DFT results

We ran SCAN on orthorhombic HfTiGe2 (Pmmn) (remark: doubtful: it includes the strain energy of another functional's geometry) and found that its formation energy is -0.5 eV per atom.
When La3ScO6 (Cm) is calculated with DFT (LDA), the formation energy is -3.8 eV per atom.
We ran PET-OMat-S (machine-learned potential) on orthorhombic Ga2AlPSb2 (Imm2) and found that its formation energy is -0.2 eV per atom.
We ran MS2 on orthorhombic BaCaZr2O6 (Cmcm) (remark: doubtful: it includes the strain energy of another functional's geometry) and found that its formation energy is -3.5 eV per atom.
When SnCSiO6 (P2) is calculated with SevenNet-l3i5 (machine-learned potential), the formation energy is -1.6 eV per atom.
We ran revTPSS on TeSe (F-43m) (remark: doubtful: it includes the strain energy of another functional's geometry) and found that its formation energy is 0.5 eV per atom.
We ran DFT (LDA) on W3NbO8 (P2/m) (remark: doubtful: it includes the strain energy of another functional's geometry) and found that its formation energy is -2.4 eV per atom.
When hexagonal HfRuN2 (P-6m2) is calculated with DFT-PBE (remark: doubtful), the formation energy is -0.2 eV per atom.
When α-cristobalite-like CO2 (P4_12_12) is calculated with DFT-PBE, the formation energy is -0.8 eV per atom.
We ran DFT-PBEsol on trigonal HfSiC2 (P3m1) (P3m1 configuration, 38% heteroatomic pairs) and found that its formation energy is -0.1 eV per atom.
We ran PET-OMat-S (machine-learned potential) on YZnPb (Imma) and found that its formation energy is -0.3 eV per atom.
We ran DFT-r2SCAN on monoclinic Sc7YN8 (C2/m) (remark: doubtful: it includes the strain energy of another functional's geometry) and found that its formation energy is -2.1 eV per atom.
When hexagonal HfVN2 (P-6m2) is calculated with DFT-PBEsol (remark: doubtful: it includes the strain energy of another functional's geometry), the formation energy is -1.6 eV per atom.
We ran DFT (LDA) on hexagonal WAsI (P-6m2) and found that its formation energy is 0.2 eV per atom.
We ran DFT-PBEsol on orthorhombic InLiTe (Pnma) and found that its formation energy is -0.6 eV per atom.
We ran DFT-PBE on cubic PtTe (Fm-3m) (remark: doubtful: it includes the strain energy of another functional's geometry) and found that its formation energy is -0.2 eV per atom.